Formula; Space group; Case; Theory; Remark; Result
Nb1 Si2; P6_222; Os dopant on a Si site; r²SCAN; not checked against measurements; Os impurity formation energy, referenced to bulk Os and bulk Si 2.34 eV
N1 Ta1; P-6m2; In dopant on a Ta site; r²SCAN; not checked against measurements; In impurity formation energy, referenced to bulk In and bulk Ta 5.32 eV
Ir1 Si1; Pnma; I bound to the Si vacancy, I coordinated by 6 Ir and 4 Si, vacancy formation energy included, I from HI releasing H2, removed Si referenced to elemental Si; r²SCAN+rVV10 on rescaled r²SCAN geometries; not checked against measurements; "E_sol (no ZPE) 4.00 eV; dissolution energy with r2SCAN zero-point correction 4.02 eV"
Pd2 Si1; P-62m; interstitial Cl atom, ground-state interstitial configuration, 9 Pd + 2 Si nearest neighbours of Cl, Si host atoms displaced from ideal positions, μ_Cl from Cl2 gas; r²SCAN; not checked against measurements; "E_sol (no ZPE) 2.14 eV; zero-point-corrected energy of solution ΔE_sol 2.16 eV"